## HfO6Sr2Ti (space group P4/mmm, no. 123), uniaxially strained by +2% along [100]
DFT-PBEsol results
electron effective mass m*: 0.61 mₑ

## B2NP (space group Pmm2, no. 25), pressure: 0.5 GPa
rev-vdW-DF2 results
electron effective mass m*: 0.72 mₑ

## LuO4Ta (space group Pmn2_1, no. 31)
DFT-r2SCAN results
electron effective mass m*: 1.03 mₑ

## ordered ZnS0.5Te0.5 (space group P3m1, no. 156), (11-20) in-plane biaxial strain of -2.25%, no out-of-plane cell relaxation
DFT-PBEsol results
remark: doubtful: the gap is so narrow that the bands may be inverted
electron effective mass m*: 0.14 mₑ